{"formula": "Li6Ru2O7", "sg": "P-1", "xc": "DFT (r2SCAN)", "volume magnetization μ0M [T]": 0.34}
{"formula": "Ti₆MnSe₂", "sg": "P-62m", "xc": "DFT (r2SCAN)", "volume magnetization μ0M [T]": 0.20, "Fermi-level spin polarization [%]": -14}
{"formula": "Sr₂NiCoO₆", "sg": "I4/mmm", "xc": "r²SCAN+U", "volume magnetization μ0M [T]": 0.33, "Fermi-level spin polarization [%]": 43}
{"formula": "Hf₄NiIr", "sg": "I422", "xc": "DFT (r2SCAN)", "volume magnetization μ0M [T]": 0.048, "Fermi-level spin polarization [%]": -5}
{"formula": "MnPd4Ag3", "sg": "I4/mmm", "xc": "DFT (r2SCAN)", "volume magnetization μ0M [T]": 0.44, "Fermi-level spin polarization [%]": 10}
{"formula": "Ba₂LaRhO₆", "sg": "C2/m", "xc": "DFT (r2SCAN)", "volume magnetization μ0M [T]": 0.15, "Fermi-level spin polarization [%]": -100}
{"formula": "AgGa₃Cr₈Se₁₆", "sg": "P-4m2", "xc": "DFT (r2SCAN)", "volume magnetization μ0M [T]": 0.49, "Fermi-level spin polarization [%]": 76}
{"formula": "NpO₂", "sg": "Fm-3m", "xc": "r²SCAN+U", "volume magnetization μ0M [T]": 0.87}
{"formula": "Ba₄NbAs₄", "sg": "P4₂/nmc", "xc": "r²SCAN+rVV10", "volume magnetization μ0M [T]": 0.035, "Fermi-level spin polarization [%]": 50}
{"formula": "Fe₃CoRh₂", "sg": "Cmmm", "xc": "DFT (r2SCAN)", "volume magnetization μ0M [T]": 2.06, "Fermi-level spin polarization [%]": -69}
{"formula": "K₂PaPuSe₄", "sg": "P2/m", "xc": "r²SCAN+rVV10", "volume magnetization μ0M [T]": 0.34, "Fermi-level spin polarization [%]": 100}
{"formula": "Co₂FeAl", "sg": "P4/mmm", "xc": "DFT (r2SCAN)", "volume magnetization μ0M [T]": 1.28, "Fermi-level spin polarization [%]": 80, "measured": "Co2FeAl (Fm-3m): saturation magnetisation = 1.23 T (bulk)"}
{"formula": "Hf2MnCoIr2Al2", "sg": "P-4m2", "xc": "DFT (r2SCAN)", "volume magnetization μ0M [T]": 0.19, "Fermi-level spin polarization [%]": -6}
{"formula": "CoMn(PO₄)₂", "sg": "P1", "xc": "r²SCAN+U", "volume magnetization μ0M [T]": 0.17}
{"formula": "V₃MoGa₂C₂", "sg": "P3m1", "xc": "DFT (r2SCAN)", "volume magnetization μ0M [T]": 0.041, "Fermi-level spin polarization [%]": 7}
{"formula": "MnSnO₄", "sg": "I-4m2", "xc": "r²SCAN+U", "volume magnetization μ0M [T]": 0.48}
{"formula": "Tl₃MnHf₂Se₆", "sg": "C2/m", "xc": "r²SCAN+rVV10", "volume magnetization μ0M [T]": 0.18, "Fermi-level spin polarization [%]": -13}
{"formula": "Co3Te8", "sg": "R-3", "xc": "DFT (r2SCAN)", "volume magnetization μ0M [T]": 0.044, "Fermi-level spin polarization [%]": 88}
{"formula": "AgZnNiF₆", "sg": "C2/c", "xc": "r²SCAN+U", "volume magnetization μ0M [T]": 0.10}
{"formula": "Sc4RuIr", "sg": "P4/mmm", "xc": "DFT (r2SCAN)", "volume magnetization μ0M [T]": 0.013, "Fermi-level spin polarization [%]": -12}
{"formula": "C10H12F6FeN4O6S2", "sg": "P-1", "xc": "r²SCAN+rVV10", "volume magnetization μ0M [T]": 0.10}
{"formula": "CrRu₃Ga₂", "sg": "P4/mmm", "xc": "DFT (r2SCAN)", "volume magnetization μ0M [T]": 0.21, "Fermi-level spin polarization [%]": 39}
{"formula": "MnFeRh₄Ga₂", "sg": "P4/mmm", "xc": "DFT (r2SCAN)", "volume magnetization μ0M [T]": 0.98, "Fermi-level spin polarization [%]": 42}
{"formula": "Ti₅NbBi₂", "sg": "P-4m2", "xc": "DFT (r2SCAN)", "volume magnetization μ0M [T]": 0.35, "Fermi-level spin polarization [%]": -16}
{"formula": "AcScRuO6", "sg": "P312", "xc": "DFT (r2SCAN)", "volume magnetization μ0M [T]": 0.18, "Fermi-level spin polarization [%]": 100}
{"formula": "HfVMn", "sg": "Imma", "xc": "DFT (r2SCAN)", "volume magnetization μ0M [T]": 0.067, "Fermi-level spin polarization [%]": 28}
{"formula": "Mn₂InGaO₆", "sg": "R3", "xc": "r²SCAN+U", "volume magnetization μ0M [T]": 0.87}
{"formula": "ScFeCoB₂", "sg": "I-4m2", "xc": "DFT (r2SCAN)", "volume magnetization μ0M [T]": 0.60, "Fermi-level spin polarization [%]": 13}
{"formula": "C34H30N2NiO12", "sg": "P-1", "xc": "r²SCAN+rVV10", "volume magnetization μ0M [T]": 0.031}
{"formula": "TiMnCoGa", "sg": "F-43m", "xc": "DFT (r2SCAN)", "volume magnetization μ0M [T]": 0.96, "Fermi-level spin polarization [%]": -30}
{"formula": "Ti₄CrIr₃", "sg": "P4/mmm", "xc": "DFT (r2SCAN)", "volume magnetization μ0M [T]": 0.018, "Fermi-level spin polarization [%]": -21}
{"formula": "Ba₂CuIO₆", "sg": "I4/mmm", "xc": "DFT (r2SCAN)", "volume magnetization μ0M [T]": 0.009, "Fermi-level spin polarization [%]": -80}